First-principles data

crystal, case, functional, remark, result
amorphous SiO₂ surface with an OH density of 4.1 nm⁻², "etch step (*O)Si(OH)3 + H2O(g) → *OH + Si(OH)4(g) (H2O breaking the last Si-O back bond, with a neighbouring group of the surface as the proton's relay; once the site has reacted with 1 H2O), starting geometry around one Si atom: Si-O bonds of 1.61, 1.62, 1.63 and 1.64 Å, in a cell of 1.45 nm²", ωB97M-V//r2SCAN+rVV10 with a CCSD(T) cluster correction, "r2SCAN+rVV10 missed its lab check on barriers; one patch of a glass that a learned potential made; one site of one small amorphous model; the surface is metastable, as it has a lower form", "E_a from the adsorbed state 1.43 eV; saddle-point energy relative to the separated reactants 0.85 eV; reverse activation barrier relative to the adsorbed products 1.32 eV; effective activation energy E_a,eff (largest uphill climb from any state to a later one, desorption included) 1.43 eV"
clean Si(001)-2×1, "reaction Si3H8(g) → SiH(SiH3)2* + H* (dissociative adsorption) at the two atoms of one dimer (bare Si and bare Si), 2.36 nm² cell", HSE06-D3(BJ)//r2SCAN+rVV10, r2SCAN+rVV10 missed its lab check on barriers, "E_a from the adsorbed state 0.35 eV; ΔE_TS with reactants at infinite separation as reference -0.69 eV; E_a,rev 2.23 eV; effective energy barrier (largest climb from any state to any later state on the path) 0.35 eV"